Simulation summary

At the HSE06 level, a neutral titanium vacancy defect (VTi) in cubic AlCuRhTi [F-43m, #216] (supercell of 32 atoms) shows a DOS near E_F (about ±0.4 eV) of 0.526 states/eV per atom.
At the HSE06 level, tetragonal Al8NiY2 [P4/mmm, #123] shows a DOS near E_F (about ±0.4 eV) of 0.257 states/eV per atom.
At the HSE06 level, the (100) surface of monoclinic AgO2Pd [C2/m, #12] (t_film = 5.7 Å) shows a calculated energy gap of 1.26 eV.
At the PBEsol level, tetragonal Ba4Bi2O [I4mm, #107] shows a cell volume per atom of 36.3 Å³ per atom.
At the PBEsol level, the (11-20) surface of hexagonal CuSiY [P6_3/mmc, #194] (t_film = 10.2 Å) shows a DOS near E_F (about ±0.2 eV) of 0.465 states/eV per atom.
According to B3LYP+SOC, trigonal ordered Sn0.8Ge0.2Se2 [P-3m1, #164] has a calculated largest spacing between adjacent energy levels near the Fermi level of 1.134 eV and a calculated HOMO-LUMO energy gap ΔE_HL of 1.134 eV.
At the r2SCAN level, a mercury substitutional on indium (HgIn) in trigonal AlInN6Sc4 [P3m1, #156] (1/4 substitution) shows an energy of substitution of 3.88 eV.
According to PBEsol+SOC, a (001) slab of ordered LaP0.8As0.2 (approximately 11 Å thick, {110} in cubic notation, with cerium replacing the outermost lanthanum) has a DOS near E_F (about ±0.2 eV) of 1.930 states/eV per atom, a max. atomic spin moment m_s of 0.682 Bohr magnetons and a largest single-atom μ_orb (magnitude) of 0.665 Bohr magnetons.
At the LDA level, the neutral oxygen interstitial (O_i) in tetragonal GeSiW [I4mm, #107] (supercell of 36 atoms) shows a DOS near E_F (about ±0.4 eV) of 0.227 states/eV per atom.
At the HISS level, the (100) surface of orthorhombic Cu2GeSe3 [Cmc2_1, #36] (t_film = 11.7 Å) shows an ionization energy of 5.71 eV.
According to MACE-MPA-0 (machine-learned potential), the (10-10) surface of hexagonal Ca2MgRh3 [P6_3/mmc, #194] (t_film = 9.5 Å) has a surface energy γ of 1.04 J m-2.
According to PBEsol, cotunnite-type F2Mn (remark: not the ground state) has a max. atomic spin moment m_s of 4.381 Bohr magnetons. Measurements on F2Mn (rutile, P42/mnm) find an ordered moment of 5 μB (for Mn).
At the r²SCAN+D3(BJ) level, a lithium substitutional on magnesium (LiMg) in orthorhombic ordered Mg0.5Zn1.5SiO4 [Imm2, #44] (1/4 substitution) shows a total spin moment per cell of 0.967 Bohr magnetons and a max. atomic spin moment m_s of 0.074 Bohr magnetons.
According to rev-vdW-DF2, Nb substituting for Hf (next to 3 S and 3 Se) in Hf4S4SeTe3 [P3m1] (1 in 12) (remark: doubtful: it includes the strain energy of another functional's geometry) has an energy of substitution of 2.26 eV.
According to HSE06, a neutral aluminum vacancy defect (VAl) (4-fold site) in tetragonal AgAl3Y2Zn4 [P-4m2, #115] (30 atoms per supercell, pure elements as reference) (remark: doubtful: it includes the strain energy of another functional's geometry) has an energy of formation of 1.20 eV.
According to EV93, tetragonal MoNiPdPt [P4mm, #99] has a DOS near E_F (about ±0.2 eV) of 0.833 states/eV per atom and an average Fermi velocity of 4.078 10⁵ m/s.